a dielectric-dependent hybrid+SOC run on β-Ga0.5Al1.5O3/β-Ga1.25Al0.75O3 heterostructure, coherently strained to (001)-oriented β-Ga1.25Al0.75O3 finished: barrier height for electrons going from the first layer to the second layer = -0.669 eV, computed band gap of the first layer = 6.831 eV, computed band gap of the second layer = 5.937 eV
HSE06+SOC run on In₀.₃₁₂₅Ga₀.₆₈₇₅As₀.₆₂₅Sb₀.₃₇₅/InSb₀.₁₈₇₅As₀.₈₁₂₅ heterostructure, coherently strained to (001)-oriented InAs finished: barrier height for electrons going from the first layer to the second layer = -0.244 eV, barrier height for holes going from the first layer to the second layer = 0.132 eV, computed band gap of the first layer = 0.224 eV, computed band gap of the second layer = 0.112 eV
HSE06+SOC run on In₀.₂₅Ga₀.₇₅As₀.₃₁₂₅Sb₀.₆₈₇₅/GaSb heterostructure, coherently strained to (110)-oriented GaSb finished: barrier height for electrons going from the first layer to the second layer = 0.427 eV, barrier height for holes going from the first layer to the second layer = -0.110 eV, computed band gap of the first layer = 0.276 eV, computed band gap of the second layer = 0.593 eV
a dielectric-dependent hybrid+SOC run on KTa0.5Nb0.5O3/PbTiO3 on Sr0.5Pb0.5Sn0.75Ti0.25O3(001) (remark: this method failed a lab check: barrier for electrons) finished: barrier height for electrons going from the first layer to the second layer = 0.161 eV
HSE06+SOC run on In₀.₈₁₂₅Al₀.₁₈₇₅As₀.₃₇₅P₀.₆₂₅/In₀.₄₃₇₅Al₀.₅Ga₀.₀₆₂₅As heterostructure, coherently strained to (110)-oriented InP finished: barrier height for electrons going from the first layer to the second layer = 0.122 eV, barrier height for holes going from the first layer to the second layer = -0.104 eV, computed band gap of the first layer = 1.355 eV, computed band gap of the second layer = 1.372 eV
HSE06+SOC run on Si/Ge₀.₄₃₇₅Si₀.₅₆₂₅ heterostructure, coherently strained to (110)-oriented Si finished: barrier height for electrons going from the first layer to the second layer = 0.100 eV, barrier height for holes going from the first layer to the second layer = -0.471 eV, computed band gap of the first layer = 1.123 eV, computed band gap of the second layer = 0.752 eV
HSE06+SOC run on Al₀.₃₁₂₅In₀.₆₈₇₅As/AlSb₀.₅As₀.₅ heterostructure, coherently strained to (110)-oriented InP finished: barrier height for electrons going from the first layer to the second layer = 0.573 eV, barrier height for holes going from the first layer to the second layer = -0.077 eV, computed band gap of the first layer = 1.024 eV, computed band gap of the second layer = 1.520 eV
HSE06+SOC run on InP₀.₃₇₅As₀.₆₂₅/InP₀.₆₈₇₅As₀.₃₁₂₅ heterostructure, coherently strained to (001)-oriented InP₀.₈₁₂₅Sb₀.₁₈₇₅ finished: barrier height for electrons going from the first layer to the second layer = 0.146 eV, barrier height for holes going from the first layer to the second layer = 0.100 eV, computed band gap of the first layer = 0.674 eV, computed band gap of the second layer = 0.920 eV
HSE06+SOC run on InSb/Al₀.₂₅In₀.₇₅Sb heterostructure, coherently strained to (001)-oriented InSb finished: barrier height for electrons going from the first layer to the second layer = 0.255 eV, barrier height for holes going from the first layer to the second layer = 0.055 eV, computed band gap of the first layer = 0.077 eV, computed band gap of the second layer = 0.387 eV
HSE06+SOC run on ZnO/Zn₀.₇₅Mg₀.₂₅O heterostructure, coherently strained to (10−10)-oriented GaN finished: barrier height for electrons going from the first layer to the second layer = 0.321 eV, computed band gap of the first layer = 2.475 eV, computed band gap of the second layer = 3.029 eV
a dielectric-dependent hybrid+SOC run on Ba₀.₅Pb₀.₅Hf₀.₂₅Ti₀.₇₅O₃/KTaO₃ heterostructure, coherently strained to (001)-oriented CaZrO₃ (remark: this method failed a lab check: barrier for electrons) finished: barrier height for electrons going from the first layer to the second layer = 0.239 eV
HSE06+SOC run on Sn0.125Ge0.875/Si0.3125Ge0.5625Sn0.125 heterostructure, coherently strained to (001)-oriented Sn0.125Ge0.875 finished: barrier height for electrons going from the first layer to the second layer = 0.191 eV, barrier height for holes going from the first layer to the second layer = 0.178 eV, computed band gap of the first layer = 0.268 eV, computed band gap of the second layer = 0.637 eV
HSE06+SOC run on Al0.6875Ga0.3125As0.125P0.875/Al0.9375In0.0625P heterostructure, coherently strained to (001)-oriented Al0.9375In0.0625P finished: barrier height for electrons going from the first layer to the second layer = -0.160 eV, barrier height for holes going from the first layer to the second layer = 0.238 eV, computed band gap of the first layer = 2.150 eV, computed band gap of the second layer = 2.228 eV
HSE06+SOC run on In₀.₄₃₇₅Al₀.₀₆₂₅Ga₀.₅As/In₀.₇₅Ga₀.₂₅As₀.₃₁₂₅P₀.₆₈₇₅ heterostructure, coherently strained to (001)-oriented InP finished: barrier height for electrons going from the first layer to the second layer = 0.109 eV, barrier height for holes going from the first layer to the second layer = 0.231 eV, computed band gap of the first layer = 0.751 eV, computed band gap of the second layer = 1.091 eV
HSE06+SOC run on GaP/In₀.₁₂₅Al₀.₁₂₅Ga₀.₇₅P heterostructure, coherently strained to (001)-oriented GaP finished: barrier height for electrons going from the first layer to the second layer = -0.108 eV, barrier height for holes going from the first layer to the second layer = -0.001 eV, computed band gap of the first layer = 2.218 eV, computed band gap of the second layer = 2.109 eV
a dielectric-dependent hybrid+SOC run on LaLuO₃/Sr₀.₅Ba₀.₅ZrO₃ heterostructure, coherently strained to (001)-oriented LaLuO₃ (remark: this method failed a lab check: barrier for electrons) finished: barrier height for electrons going from the first layer to the second layer = -1.746 eV
HSE06+SOC run on ZnTe₀.₅Se₀.₅/Zn₀.₄₃₇₅Hg₀.₅₆₂₅Se heterostructure, coherently strained to (001)-oriented MgS₀.₁₈₇₅Se₀.₈₁₂₅ finished: barrier height for electrons going from the first layer to the second layer = -1.427 eV, barrier height for holes going from the first layer to the second layer = 0.174 eV, computed band gap of the first layer = 1.942 eV, computed band gap of the second layer = 0.689 eV
HSE06+SOC run on Cd₀.₂₅Mg₀.₇₅S₀.₆₂₅Se₀.₃₇₅/Cd₀.₁₈₇₅Mg₀.₈₁₂₅S₀.₁₂₅Se₀.₈₇₅ heterostructure, coherently strained to (001)-oriented InP finished: barrier height for electrons going from the first layer to the second layer = 0.055 eV, barrier height for holes going from the first layer to the second layer = -0.141 eV, computed band gap of the first layer = 3.150 eV, computed band gap of the second layer = 3.064 eV
HSE06+SOC run on Al₀.₅In₀.₅As/InP heterostructure, coherently strained to (001)-oriented InP finished: barrier height for electrons going from the first layer to the second layer = -0.222 eV, barrier height for holes going from the first layer to the second layer = 0.177 eV, computed band gap of the first layer = 1.429 eV, computed band gap of the second layer = 1.384 eV
HSE06+SOC run on AlSb₀.₉₃₇₅As₀.₀₆₂₅/Ga₀.₅Al₀.₅Sb heterostructure, coherently strained to (001)-oriented GaSb finished: barrier height for electrons going from the first layer to the second layer = -0.051 eV, barrier height for holes going from the first layer to the second layer = -0.267 eV, computed band gap of the first layer = 1.502 eV, computed band gap of the second layer = 1.184 eV
HSE06+SOC run on GaSb₀.₇₅P₀.₂₅/Al₀.₅₆₂₅In₀.₄₃₇₅As heterostructure, coherently strained to (110)-oriented InP finished: barrier height for electrons going from the first layer to the second layer = -0.216 eV, barrier height for holes going from the first layer to the second layer = 0.852 eV, computed band gap of the first layer = 0.861 eV, computed band gap of the second layer = 1.497 eV
HSE06+SOC run on Si₀.₆₈₇₅Ge₀.₂₁₈₇₅Sn₀.₀₉₃₇₅/Ge₀.₅₉₃₇₅Si₀.₄₀₆₂₅ heterostructure, coherently strained to (110)-oriented Si₀.₅Ge₀.₅ finished: barrier height for electrons going from the first layer to the second layer = 0.186 eV, barrier height for holes going from the first layer to the second layer = -0.043 eV, computed band gap of the first layer = 0.782 eV, computed band gap of the second layer = 0.925 eV
HSE06+SOC run on Al0.0625Ga0.9375P0.1875Sb0.8125/Hg0.0625Cd0.5625Mg0.375Se on AlP0.125Sb0.875(110) (remark: this method failed a lab check: barrier for electrons) finished: barrier height for electrons going from the first layer to the second layer = -0.276 eV
HSE06+SOC run on InP₀.₂₅As₀.₇₅/InAs heterostructure, coherently strained to (001)-oriented InAs finished: barrier height for electrons going from the first layer to the second layer = -0.113 eV, barrier height for holes going from the first layer to the second layer = -0.058 eV, computed band gap of the first layer = 0.471 eV, computed band gap of the second layer = 0.300 eV
HSE06+SOC run on InAs/Ga₀.₅Al₀.₅Sb heterostructure, coherently strained to (001)-oriented InAs finished: barrier height for electrons going from the first layer to the second layer = 1.287 eV, barrier height for holes going from the first layer to the second layer = -0.410 eV, computed band gap of the first layer = 0.300 eV, computed band gap of the second layer = 1.177 eV
a dielectric-dependent hybrid+SOC run on LaScO₃/KTaO₃ heterostructure, coherently strained to (001)-oriented LaScO₃ (remark: this method failed a lab check: barrier for electrons) finished: barrier height for electrons going from the first layer to the second layer = -2.461 eV
HSE06+SOC run on Al₀.₁₂₅In₀.₈₇₅As/In₀.₅₆₂₅Al₀.₃₇₅Ga₀.₀₆₂₅As₀.₇₅P₀.₂₅ heterostructure, coherently strained to (001)-oriented InP finished: barrier height for electrons going from the first layer to the second layer = 0.447 eV, barrier height for holes going from the first layer to the second layer = 0.307 eV, computed band gap of the first layer = 0.600 eV, computed band gap of the second layer = 1.354 eV
HSE06+SOC run on GaSb/AlAs0.0625Sb0.9375 on GaSb(110) finished: barrier height for electrons going from the first layer to the second layer = 0.413 eV, barrier height for holes going from the first layer to the second layer = 0.475 eV, computed band gap of the first layer = 0.593 eV, computed band gap of the second layer = 1.481 eV
HSE06+SOC run on Ge₀.₃₄₃₇₅Si₀.₆₅₆₂₅/Si₀.₇₈₁₂₅Ge₀.₁₅₆₂₅Sn₀.₀₆₂₅ heterostructure, coherently strained to (001)-oriented Si₀.₅Ge₀.₅ finished: barrier height for electrons going from the first layer to the second layer = -0.022 eV, barrier height for holes going from the first layer to the second layer = 0.021 eV, computed band gap of the first layer = 0.916 eV, computed band gap of the second layer = 0.915 eV
HSE06+SOC run on Ga0.8125In0.1875As/Ga0.3125In0.6875P heterostructure, coherently strained to (001)-oriented Ga0.3125In0.6875P finished: barrier height for electrons going from the first layer to the second layer = 0.223 eV, barrier height for holes going from the first layer to the second layer = 0.451 eV, computed band gap of the first layer = 0.958 eV, computed band gap of the second layer = 1.632 eV
HSE06+SOC run on Zn0.375Cd0.625Se/Hg0.25Zn0.75S0.0625Se0.9375 on InP(001) finished: barrier height for electrons going from the first layer to the second layer = -0.053 eV, barrier height for holes going from the first layer to the second layer = -0.184 eV, computed band gap of the first layer = 1.618 eV, computed band gap of the second layer = 1.381 eV
HSE06+SOC run on AlSb/In₀.₆₂₅Al₀.₂₅Ga₀.₁₂₅As₀.₅₆₂₅Sb₀.₄₃₇₅ heterostructure, coherently strained to (001)-oriented GaSb finished: barrier height for electrons going from the first layer to the second layer = -0.847 eV, barrier height for holes going from the first layer to the second layer = -0.032 eV, computed band gap of the first layer = 1.456 eV, computed band gap of the second layer = 0.577 eV